DFT results

At the r²SCAN level, Ru2CoSi [F-43m] (remark: doubtful: the cell is unstable against strain in DFT) shows an aggregate compressional wave velocity VP of 5.879 km s⁻¹, a shear sound speed (polycrystalline) of 2.672 km s⁻¹ and a Debye temperature from elastic constants of 382.4 K. At the MACE-MPA-0 (machine-learned potential) level, intermetallic ZrFeRhTl [F-43m] shows an aggregate compressional wave velocity VP of 4.225 km s⁻¹, a shear sound speed (polycrystalline) of 2.041 km s⁻¹ and a Debye temperature from elastic constants of 265.2 K. At the GGA-PBEsol level, scandium tungsten nitride (ScWN3) [Pmc2_1] shows an aggregate compressional wave velocity VP of 6.041 km s⁻¹, a shear sound speed (polycrystalline) of 3.007 km s⁻¹ and a Debye temperature from elastic constants of 442.3 K. At the PET-OMat-S (machine-learned potential) level, intermetallic Ce3FeSn [Pm-3m] shows an aggregate compressional wave velocity VP of 3.388 km s⁻¹, a shear sound speed (polycrystalline) of 1.609 km s⁻¹ and a Debye temperature from elastic constants of 181.6 K.